{"compound": "bare Mo(110)", "system": "surface Mo atom (bonded to H and 10 Mo, and to Si of the adsorbate; level with the adsorbate-free surface's top heavy atom) beside intact adsorbed SiH2, coverage 0.89 per nm²", "method": "RPBE ΔSCF on r2SCAN+rVV10 geometries", "remark": "its lab check passed, but had no case like this; at best metastable, as a reacted form is lower", "binding energy of the Mo 3d5/2 photoemission line (zero at the Fermi level, calibrated using one measured line) [eV]": 227.62, "Mo 3d5/2 CLS relative to the substrate component [eV]": -0.28}